Simulation summary

## ordered Sc4.5Al1.5N (P-3m1)
DFT-LDA results
electronic DOS in a window of about ±0.4 eV centered on the Fermi energy: 0.781 states/eV per atom

## ZrSnPt3Se10 (P3m1)
r²SCAN+rVV10 results
electronic DOS in a window of about ±0.4 eV centered on the Fermi energy: 0.136 states/eV per atom

## Al2Co7 (P-3m1), spins ferromagnetic
r²SCAN-L results
electronic DOS in a window of about ±0.4 eV centered on the Fermi energy: 1.008 states/eV per atom
spin polarization near EF: -65.91 %
largest atomic spin magnetic moment: 1.748 Bohr magnetons

## Zr6Hf2ON (P4/mmm), P4/mmm order with 33% unlike pairs
r²SCAN results
electronic DOS in a window of about ±0.4 eV centered on the Fermi energy: 0.756 states/eV per atom
total-energy difference E − E(ordered Fm-3m): 3.927 meV per atom

## PtCoBa2N (P4/mmm), at 6 GPa
DFT-LDA results
electronic DOS in a window of about ±0.4 eV centered on the Fermi energy: 0.512 states/eV per atom
largest atomic spin magnetic moment: 0.446 Bohr magnetons

## Al7Mo6 (R-3m)
HSE results
electronic DOS in a window of about ±0.4 eV centered on the Fermi energy: 0.429 states/eV per atom

## InB5N4P2 (P-6m2)
r²SCAN+rVV10 results
electronic DOS in a window of about ±0.4 eV centered on the Fermi energy: 0.132 states/eV per atom

## YAu3As2 (C2/m)
GGA-PBEsol results
electronic DOS in a window of about ±0.4 eV centered on the Fermi energy: 0.222 states/eV per atom

## CuGeP2 (Pmm2)
r²SCAN results
electronic DOS in a window of about ±0.4 eV centered on the Fermi energy: 0.316 states/eV per atom
total-energy difference E − E(ordered I-42d): -21.74 meV per atom

## Mg6WO8 (Fm-3m)
GGA-PBEsol results
electronic DOS in a window of about ±0.4 eV centered on the Fermi energy: 0.470 states/eV per atom
G_VRH: 93.80 GPa
Hill-averaged Young's modulus: 229.2 GPa
elastic stiffness c11: 241.9 GPa
elastic stiffness c12: 84.84 GPa
elastic stiffness c44: 105.6 GPa

## CuCoSnSe4 (Imma), +3% biaxial strain in the (001) plane
GGA-PBEsol results
electronic DOS in a window of about ±0.4 eV centered on the Fermi energy: 0.417 states/eV per atom
energy relative to the unstrained structure: 11.97 meV per atom
avg. in-plane stress (+ = tension): 3.012 GPa

## Pd6FeHf (P4/mmm)
HSE results
remark: not the ground state; doubtful: the average over energy may be far from the value at the Fermi level itself, and can even change the other way
electronic DOS in a window of about ±0.4 eV centered on the Fermi energy: 0.249 states/eV per atom

## PbAs (C2/m)
rev-vdW-DF2 results
electronic DOS in a window of about ±0.4 eV centered on the Fermi energy: 0.266 states/eV per atom

## Ga2CoMgSr (P4/mmm), spins alternating (100) planes
GGA-PBEsol results
remark: doubtful: the average over energy may be far from the value at the Fermi level itself, and can even change the other way
electronic DOS in a window of about ±0.4 eV centered on the Fermi energy: 0.588 states/eV per atom

## Sn3La6Se2 (I4/mmm)
HSE results
electronic DOS in a window of about ±0.4 eV centered on the Fermi energy: 0.448 states/eV per atom

## Cr7Ti6 (R-3m)
GGA-PBEsol results
electronic DOS in a window of about ±0.4 eV centered on the Fermi energy: 1.063 states/eV per atom

## RuSr2BaSb2O6 (P3m1), +3% biaxial strain in the (0001) plane
DFT-LDA results
electronic DOS in a window of about ±0.4 eV centered on the Fermi energy: 0.395 states/eV per atom

## Sc2Ta2BC2 (P1), on the lattice of Sc2Mo2BC2
r²SCAN+SOC results
electronic DOS in a window of about ±0.4 eV centered on the Fermi energy: 0.413 states/eV per atom

## FeRh2Ge (I4/mmm), spins parallel
GGA-PBEsol results
electronic DOS in a window of about ±0.4 eV centered on the Fermi energy: 0.814 states/eV per atom
spin polarization near EF: -54.34 %
largest atomic spin magnetic moment: 2.950 Bohr magnetons

## AlFeHf2 (P4/mmm), spins parallel
PBEsol+SOC results
electronic DOS in a window of about ±0.4 eV centered on the Fermi energy: 0.659 states/eV per atom
largest atomic spin magnetic moment: 1.154 Bohr magnetons
largest single-atom μ_orb (magnitude): 0.038 Bohr magnetons

## MoFe2 (P63/mmc)
vdW-DF2 results
remark: doubtful
electronic DOS in a window of about ±0.4 eV centered on the Fermi energy: 1.161 states/eV per atom
spin polarization near EF: 12.03 %
largest atomic spin magnetic moment: 1.180 Bohr magnetons

## Cu6Co3TiZr2 (Fmmm), -0.8% biaxial strain in the (001) plane
HISS results
electronic DOS in a window of about ±0.4 eV centered on the Fermi energy: 0.254 states/eV per atom

## FePtF6 (P-31c), spins ferromagnetic
r²SCAN results
electronic DOS in a window of about ±0.4 eV centered on the Fermi energy: 0.304 states/eV per atom
spin polarization near EF: -99.87 %
largest atomic spin magnetic moment: 3.991 Bohr magnetons

## V3GeO8 (Immm)
r²SCAN-L results
electronic DOS in a window of about ±0.4 eV centered on the Fermi energy: 0.343 states/eV per atom
spin polarization near EF: 98.73 %
largest atomic spin magnetic moment: 1.120 Bohr magnetons

## LiNi2 (Imma)
r²SCAN results
electronic DOS in a window of about ±0.4 eV centered on the Fermi energy: 0.728 states/eV per atom
spin polarization near EF: -62.77 %
largest atomic spin magnetic moment: 0.632 Bohr magnetons

## Ge5Si10C (P3m1), -1% biaxial strain in the (0001) plane
GFN1-xTB (tight binding) results
electronic DOS in a window of about ±0.4 eV centered on the Fermi energy: 0.151 states/eV per atom
energy relative to the unstrained structure: 2.491 meV per atom
avg. in-plane stress (+ = tension): -1.911 GPa

## Ni12Pt3Fe (P4/mmm), at 4 GPa
GGA-PBEsol results
electronic DOS in a window of about ±0.4 eV centered on the Fermi energy: 1.345 states/eV per atom
spin polarization near EF: -46.92 %
largest atomic spin magnetic moment: 2.800 Bohr magnetons

## NbZr2Hf2S10 (P3m1), at 2 GPa
r²SCAN+D3(BJ) results
electronic DOS in a window of about ±0.4 eV centered on the Fermi energy: 0.195 states/eV per atom

## Sn2GePb5 (Imm2)
rMS-RPBEl results
electronic DOS in a window of about ±0.4 eV centered on the Fermi energy: 0.238 states/eV per atom

## GaMo (I41/amd), on the lattice of CrGa
GGA-PBEsol results
electronic DOS in a window of about ±0.4 eV centered on the Fermi energy: 0.694 states/eV per atom

## Pt5Hf3 (Pbam), on the lattice of Hf3Rh5
r²SCAN results
remark: doubtful: the average over energy may be far from the value at the Fermi level itself, and can even change the other way
electronic DOS in a window of about ±0.4 eV centered on the Fermi energy: 0.502 states/eV per atom

## AlW2NbC2 (P63/mmc), on the lattice of ZrW2AlC2
LAK results
remark: doubtful: the average over energy may be far from the value at the Fermi level itself, and can even change the other way
electronic DOS in a window of about ±0.4 eV centered on the Fermi energy: 0.532 states/eV per atom